crystal; case; functional; remark; E_t − E_v (+1/-1), In0.5Ga0.5As [eV]
interstitial H near the interface of Al2O3 on As-terminated In0.5Ga0.5As(001); 0.3 Å into the amorphous Al2O3 from interface 2, the lower As-terminated (001) face of In0.5Ga0.5As against Al2O3, bonded to 1 O at charge +1, bonded to 2 Al at charge -1; HISS; "one site in one model; includes a wider rearrangement of the stack; its depth differs with its charge; the same calculation in HSE06 missed its lab check"; 0.71